DFT results

1. La2RuP2 (P4/nmm): r²SCAN density ρ 6.14 g/cc, ΔE vs. competing phases 73 meV per atom, cohesive energy 5.57 eV per atom, total density of states (TDOS) at E_F 0.44 per eV per atom